Computed values

InAlN₂ [R3m, #160], +0.8% biaxial strain parallel to (10-10); r2SCAN; relative change in the (10-10) interplanar spacing -0.599 %
ScInS₂ [P6₃/mmc, #194]; HSE06 (remark: without LO-TO splitting); ω_max(Γ) 377 cm-1
RhIn₂ [I4/mcm, #140]; PBEsol+DMFT; largest screened d-shell local moment in the paramagnetic phase 0.039 μ_B; largest instantaneous d-shell magnetic moment 1.140 μ_B; QP mass enhancement 1.055
TaMnIrRh [Pmmm, #47]; PBEsol; density 15.74 g cm⁻³; mean distance to the closest neighbouring atom 2.691 Å; mean interatomic distance between iridium and its 12 nearest neighbouring atoms 2.706 Å; mean interatomic distance between rhodium and its 12 nearest neighbouring atoms 2.706 Å